First-principles data

When a neutral sulfur vacancy (site 7 of 7) in trigonal NbTa$_3$S$_7$Se (P3m1) (36 atoms per supercell, pure elements as reference) is calculated with LDA (remark: doubtful: it includes the strain energy of another functional's geometry), the energy of formation is 2.81 eV. We ran PBE+D3(BJ) on neutral antisite aluminum on the tellurium sublattice (4-fold site) in orthorhombic AlNaTe$_2$ (Amm2) (36 atoms per supercell, pure elements as reference) and found that its energy of formation is 2.52 eV. When a neutral In vacancy in KInTe2 (I4/mcm) (32-atom cell, from the pure elements) is calculated with r²SCAN, the energy of formation is 4.14 eV. When neutral interstitial lead in rhombohedral PbSi$_4$C$_5$ (R3m) (30 atoms per supercell, pure elements as reference) is calculated with PET-MAD-S 1.6 (machine-learned potential), the energy of formation is 9.14 eV. We ran MACE-MPA-0+D3(BJ) (machine-learned potential) on a neutral H interstitial in willemite-II Si3N4 (I-43d) (28-atom cell, Si-rich) and found that its energy of formation is 0.22 eV. We ran rSCAN on a neutral aluminum vacancy (site 3 of 4) in orthorhombic Al$_5$Ta$_3$ (Pmmm) (Al-rich limit, 32-atom supercell) (remark: doubtful: it includes the strain energy of another functional's geometry) and found that its energy of formation is 1.52 eV. When a neutral sulfur vacancy in trigonal NbTaSSe$_3$ (P3m1) (24 atoms per supercell, pure elements as reference) is calculated with LDA (remark: doubtful: it includes the strain energy of another functional's geometry), the energy of formation is 2.94 eV. We ran GGA-PBEsol on a neutral W-on-Ge antisite in WGeSi (I4mm) (27-atom cell, from the pure elements) and found that its energy of formation is 2.87 eV. We ran r2SCAN+D4 on a neutral gallium vacancy in trigonal Ga$_2$SrH$_2$ (P$\bar{3}$m1) (30 atoms per supercell, pure elements as reference) (remark: doubtful: it includes the strain energy of another functional's geometry) and found that its energy of formation is 2.74 eV. When a neutral Sn vacancy in SnGe3S2Se2 (Pm) (32-atom cell, from the pure elements) is calculated with LDA (remark: doubtful: it includes the strain energy of another functional's geometry), the energy of formation is 2.26 eV. We ran GGA-PBEsol on a neutral tin vacancy in tetragonal SnSi$_3$ (P$\bar{4}$m2) (Si-rich limit, 32-atom supercell) (remark: doubtful: it includes the strain energy of another functional's geometry) and found that its energy of formation is 3.16 eV. When a neutral B vacancy (site 1 of 2) in Ti2TaNbB8 (Pmmm) (24-atom cell, from the pure elements) is calculated with GGA-PBEsol, the energy of formation is 1.53 eV. When a neutral S vacancy (next to 5 Mg and 1 Zn) in Mg3Zn2S5 (I4/mmm) (50-atom cell, from the pure elements) is calculated with GGA-PBEsol, the energy of formation is 3.29 eV. We ran AM05 on a neutral niobium vacancy (site 2 of 2) in hexagonal Nb$_3$Ta$_2$N$_5$ (P$\bar{6}$m2) (40 atoms per supercell, pure elements as reference) (remark: doubtful: it includes the strain energy of another functional's geometry) and found that its energy of formation is 4.15 eV. When a neutral Co-on-Ni antisite in CoNiSi4 (P4/mmm) (24-atom cell, from the pure elements) is calculated with MACE-MPA-0 (machine-learned potential), the energy of formation is -0.36 eV. When a neutral oxygen vacancy (next to 3 Si) in orthorhombic SnSi$_3$O$_8$ (Cmmm) (24 atoms per supercell, pure elements as reference) is calculated with r²SCAN (remark: doubtful: it includes the strain energy of another functional's geometry), the energy of formation is 6.63 eV. When neutral antisite aluminum on the yttrium sublattice in AlYO$_3$ perovskite (40 atoms per supercell, pure elements as reference) is calculated with r²SCAN, the energy of formation is 3.87 eV. When a neutral Sb vacancy in LaSbTe (P4/nmm) (24-atom cell, from the pure elements) is calculated with GGA-PBE (remark: doubtful), the energy of formation is 1.31 eV. When a neutral oxygen vacancy (site 5 of 6) in orthorhombic ZrHf$_3$O$_8$ (Amm2) (24 atoms per supercell, pure elements as reference) is calculated with r²SCAN (remark: doubtful: it includes the strain energy of another functional's geometry), the energy of formation is 6.62 eV. When a neutral boron interstitial in hexagonal TiHfN$_2$ (P$\bar{6}$m2) (36 atoms per supercell, pure elements as reference) is calculated with LDA (remark: doubtful: it includes the strain energy of another functional's geometry), the energy of formation is 4.20 eV. When a neutral nitrogen vacancy (next to 1 Mg and 3 Sn) in trigonal SnMgN$_2$ (P3m1) (biaxially strained by -2% in the (0001) plane, supercell of 36 atoms, pure-element chemical potentials) is calculated with GGA-PBE, the energy of formation is 1.49 eV. We ran GGA-PBEsol on a neutral selenium vacancy in tetragonal Zn$_4$SeTe$_3$ (P$\bar{4}$m2) (32 atoms per supercell, pure elements as reference) and found that its energy of formation is 3.22 eV. When a neutral strontium vacancy (12-fold site) in tetragonal BiGaSr$_3$Ba$_3$O$_2$ (P$\bar{4}$m2) (30 atoms per supercell, pure elements as reference) is calculated with r²SCAN (remark: doubtful: it includes the strain energy of another functional's geometry), the energy of formation is 0.46 eV. When neutral antisite tungsten on the titanium sublattice (site 2 of 2) in rhombohedral Ti$_3$WC$_4$ (R$\bar{3}$m) (32 atoms per supercell, pure elements as reference) is calculated with PET-OMat-S (machine-learned potential), the energy of formation is 1.31 eV. When a neutral niobium vacancy (site 1 of 4) in hexagonal Nb$_5$TaC$_6$ (P$\bar{6}$) (36 atoms per supercell, pure elements as reference) is calculated with GGA-PBEsol, the energy of formation is 2.77 eV. When a neutral Cl vacancy in Rb2SbCl6 (Fm-3m) (36-atom cell, from the pure elements) is calculated with MACE-MPA-0 (machine-learned potential), the energy of formation is 0.63 eV. When neutral antisite germanium on the silicon sublattice in zinc-blende SiGe (Si-rich limit, 32-atom supercell) is calculated with MACE-MPA-0 (machine-learned potential), the energy of formation is -0.13 eV. When a neutral W vacancy in MgW (Cmmm) (under -1.5% of biaxial strain in the (001) plane, 36-atom cell, Mg-rich) is calculated with GGA-PBEsol, the energy of formation is 2.82 eV. When a neutral selenium vacancy in a sheet of GaSe (Se-rich limit, 36-atom supercell) is calculated with GGA-PBE, the energy of formation is 2.74 eV. When neutral interstitial cadmium in rhombohedral ZnCdSe$_2$ (R3m) (28 atoms per supercell, pure elements as reference) is calculated with PET-OMat-S (machine-learned potential), the energy of formation is 1.99 eV. When a neutral tellurium vacancy (6-fold site) in rhombohedral Sb$_2$Te$_3$ (R$\bar{3}$m) (Sb-rich limit, 35-atom supercell) is calculated with PBE+D3(BJ), the energy of formation is 1.60 eV. We ran PET-OMat-S (machine-learned potential) on a neutral gallium vacancy (site 2 of 2) in orthorhombic AlGa$_3$As$_4$ (Pmm2) (32 atoms per supercell, pure elements as reference) and found that its energy of formation is 3.18 eV.